Computed values

Q: What does r2SCAN give for neutral Ti on the Ir site (Ti_Ir) (site 2 of 2) in intermetallic Ti6Ir7Al16 in Fm-3m (29-atom supercell, referenced to the pure elements)?
A: The formation energy is 3.9 eV.

Task: estimate the PBEsol result for neutral Te on the Hg site (Te_Hg) (site 1 of 2) in ZnCd2Hg3S3Te3 in Cm (36-atom supercell, referenced to the pure elements).
Answer: formation energy 1.7 eV

Q: What does LDA give for a neutral Al vacancy in wurtzite AlN in P63mc (36-atom cell, Al-rich)?
A: The formation energy is 10.2 eV.

Q: What does MACE-MPA-0 (machine-learned potential) give for a neutral Mn vacancy in CaMnCoP2 in I-4m2 (25-atom cell, from the pure elements)?
A: The formation energy is 1.2 eV.

Q: What does LDA give for the neutral In self-interstitial (In_i) in ordered InTe0.25Se0.5S0.25 in R3m (32-atom supercell, referenced to the pure elements) (remark: doubtful: it includes the strain energy of another functional's geometry)?
A: The formation energy is 1.0 eV.

Task: estimate the PET-OMat-S (machine-learned potential) result for neutral Al on the In site (Al_In) in indium aluminum arsenide (In2AlAs3) in I-4m2 (30-atom supercell, referenced to the pure elements).
Answer: formation energy -0.5 eV

Task: estimate the LDA result for neutral Sn on the S site (Sn_S) (next to 3 Ta) in tantalum tin sulfide (TaSnS4) in P-3m1 (24-atom supercell, referenced to the pure elements) (remark: doubtful: it includes the strain energy of another functional's geometry).
Answer: formation energy 2.5 eV

Task: estimate the PET-OMat-S (machine-learned potential) result for the neutral Th vacancy (V_Th) in thorium cerium oxide (Th2CeO6) in Immm (36-atom supercell, referenced to the pure elements).
Answer: formation energy 17.7 eV

Q: What does SevenNet-l3i5+D3(BJ) (machine-learned potential) give for a neutral Ga-on-Al antisite (site 3 of 4) in GaAl4P5 in Cm (30-atom cell, from the pure elements)?
A: The formation energy is 0.4 eV.

Q: What does PBE give for neutral Te on the Se site (Te_Se) in PbCdSeTe in R3m (in-plane strain: -0.5% biaxial, plane: (0001), cell size: 28 atoms, μ_i = μ_i(pure element))?
A: The formation energy is 0.4 eV.

Task: estimate the PBE+D3 result for a neutral Cu interstitial in Ga2TeSe in P63mc (72-atom cell, from the pure elements) (remark: doubtful: it includes the strain energy of another functional's geometry).
Answer: formation energy 1.7 eV

Task: estimate the PET-OMat-S (machine-learned potential) result for neutral Al on the Sb site (Al_Sb) in aluminum antimonide (AlSb) in P3m1 (+1% biaxial (0001) strain, 36-atom supercell, Al-rich conditions).
Answer: formation energy 1.9 eV

Q: What does PBE give for a neutral O interstitial (O_i) in RbAsF6 in R-3 (24-atom supercell, referenced to the pure elements) (remark: doubtful: it includes the strain energy of another functional's geometry)?
A: The formation energy is 2.5 eV.

Task: estimate the LDA result for the neutral N vacancy (Vac_N) (3-fold site) in scandium vanadium nitride (ScV4N5) in P4/mmm (30-atom supercell, referenced to the pure elements) (remark: doubtful: it includes the strain energy of another functional's geometry).
Answer: formation energy 4.3 eV

Task: estimate the PBEsol result for the neutral S vacancy (V_S) (site 4 of 4) in cadmium copper sulfide (CdCu3S4) in P3m1 (32-atom supercell, referenced to the pure elements).
Answer: formation energy 0.9 eV

Task: estimate the PET-OMat-S (machine-learned potential) result for neutral Mg on the Pb site (Mg_Pb) in intermetallic MgYAuPb in I-4m2 (in-plane strain: -1% biaxial, plane: (001), cell size: 32 atoms, μ_i = μ_i(pure element)).
Answer: formation energy 0.2 eV

Task: estimate the PET-OMat-S (machine-learned potential) result for a neutral N vacancy (next to 3 Ge) in Ge5SiN8 in I-4 (28-atom cell, from the pure elements).
Answer: formation energy 2.1 eV

Task: estimate the PBE result for the neutral Ga vacancy (V_Ga) in GaAl2PAs2 in Imm2 (30-atom supercell, referenced to the pure elements).
Answer: formation energy 4.1 eV

Task: estimate the PBEsol result for neutral Sn on the Zn site (Sn_Zn) in zinc tin nitride (ZnSnN2) in R3m (28-atom supercell, referenced to the pure elements).
Answer: formation energy 0.7 eV

Q: What does r2SCAN give for the neutral Nb self-interstitial (Nb_i) in NbSi2C3 in P3m1 (24-atom supercell, referenced to the pure elements)?
A: The formation energy is 4.8 eV.

Q: What does PET-MAD-S 1.6 (machine-learned potential) give for the neutral Sn vacancy (V_Sn) in intermetallic Cu3Sn in P6_3/mmc (supercell of 24 atoms, under copper-rich conditions)?
A: The formation energy is 1.6 eV.

Q: What does PET-OMat-S+D3(BJ) (machine-learned potential) give for a neutral S vacancy (site 4 of 4) in WMo3S8 in Pmm2 (24-atom cell, from the pure elements)?
A: The formation energy is 3.5 eV.

Task: estimate the PBEsol result for the neutral Ta vacancy (V_Ta) in ordered Ta0.5Nb0.5C in R-3m (28-atom supercell, referenced to the pure elements).
Answer: formation energy 4.6 eV

Q: What does PBE give for the neutral Ge vacancy (V_Ge) in ordered ZnSn0.5Ge0.5O3 in R3 (40-atom supercell, referenced to the pure elements)?
A: The formation energy is 10.0 eV.

Q: What does PBE give for neutral S on the Au site (S_Au) in lithium gold sulfide (LiAuS) in Fddd (24-atom supercell, referenced to the pure elements)?
A: The formation energy is 1.3 eV.

Q: What does PBEsol+D3(BJ) give for a neutral O interstitial (O_i) in ordered AlAs0.5P0.5 in P-4m2 (32-atom supercell, referenced to the pure elements) (remark: doubtful: it includes the strain energy of another functional's geometry)?
A: The formation energy is -2.1 eV.

Task: estimate the SCAN result for the neutral O vacancy (V_O) (site 2 of 4) in ordered Sn0.25Si0.75O2 in C2 (24-atom supercell, referenced to the pure elements) (remark: doubtful: it includes the strain energy of another functional's geometry).
Answer: formation energy 5.5 eV

Q: What does PET-OMat-S (machine-learned potential) give for the neutral Mg vacancy (V_Mg) in cubic Laves phase MgZn2 (supercell of 24 atoms, under magnesium-rich conditions)?
A: The formation energy is 0.9 eV.

Q: What does WC give for the neutral Sn vacancy (V_Sn) (next to 3 Ge and 1 Si) in Sn3Ge5Si4 in P3m1 (36-atom supercell, referenced to the pure elements) (remark: doubtful: it includes the strain energy of another functional's geometry)?
A: The formation energy is 0.3 eV.

Task: estimate the revPBE+D3(BJ) result for a neutral Si vacancy (site 2 of 5) in SiSn in Cm (30-atom cell, Sn-rich).
Answer: formation energy 1.9 eV

Task: estimate the AM05 result for the neutral Ta vacancy (V_Ta) in ordered Ta0.5Nb0.5N in Imm2 (36-atom supercell, referenced to the pure elements) (remark: doubtful: it includes the strain energy of another functional's geometry).
Answer: formation energy 4.1 eV

Task: estimate the r2SCAN result for the neutral Sn vacancy (V_Sn) (site 5 of 9) in ordered Sn0.9Si0.1 in Cm (supercell of 30 atoms, under tin-rich conditions) (remark: doubtful: it includes the strain energy of another functional's geometry).
Answer: formation energy 2.0 eV